a C dangling bond (backed by three Si, a C adatom over a second-layer C) with added SH near the interface of SiO2 on the polar faces of 4H-SiC, 0.4 Å into the amorphous SiO2 from interface 1, the Si face, (0001), of 4H-SiC against SiO2; DFT (r2SCAN) (remark: one site in one model; the site was built around H, so may be tight; a lower structure may be missing; a nearby site is lower; a lower state of another sort isn't counted; its depth differs with its charge; not checked against measurements); BE relative to a free SH radical (positive = bound), charge state 0 initial and final 2.33 eV; binding energy (positive if bound) relative to a free SH radical (Fermi level at the CBM of 4H-SiC) 2.33 eV